DFT results

Calculations on H diffusion toward the bulk at the tetragonal MoSi₂(112) surface with Si termination (1.2 H atoms per nm², from the lowest-energy adsorption site to the lowest-energy subsurface site at depth ≤ 2.15 Å, without tunneling) with BEEF-vdW + harmonic transition-state theory on rescaled rev-vdW-DF2 geometries and vibrations (remark: not checked against measurements) yield a log₁₀[k(200 °C)/s⁻¹] of -6.8, a log₁₀[k(300 °C)/s⁻¹] of -3.3 and a log₁₀[k(400 °C)/s⁻¹] of -0.9.